The band of the C-H stretch of CH3 bonded to N (one mode per cell) at the reacting site after the step SiMe3(NMe2) → SiMe3* + NMe2* on bare α-quartz SiO2(0001), closed by siloxane bridges (1.4 nm² cell) was studied in PBEsol (remark: such values missed their lab check in r2SCAN+rVV10; the product may have lower forms), where its harmonic wavenumber equals 3087 cm^-1.
Within PBEsol, the band of the bend of NH bonded to two Si (2 modes per cell) at the reacting site before the step Ru(dmbd)(CO)3 → Ru(dmbd)(CO)2* + CO (dmbd = 2,3-dimethylbutadiene) on β-Si3N4(0001) (NH2: 6.0 nm⁻², NH: 6.0 nm⁻²) (simulation cell of 1.5 nm²) (remark: such values missed their lab check in r2SCAN+rVV10) is found to have an intensity-weighted ⟨ν̃_harm⟩ of 1189 cm^-1.
The band of the Hf-O stretch of OH bonded to two Hf (mixed with the bend of OH bonded to two Hf; one mode per cell) at the reacting site after the step O-H* + O-Hf(OH)3* → (O)2Hf(OH)2* + H2O (earlier: HfCl4 binds at O-H and loses Cl as HCl, then H2O replaces the grafted group's Cl with OH, releasing HCl (three times)) on HfO2(-111) (monoclinic, hydroxylated, terminal OH 2.3/nm², bridging OH 2.3/nm²) (simulation cell of 1.3 nm²) was studied in rev-vdW-DF2 (remark: such values missed their lab check in r2SCAN+rVV10; the product may have lower forms), where its harmonic wavenumber equals 532 cm^-1.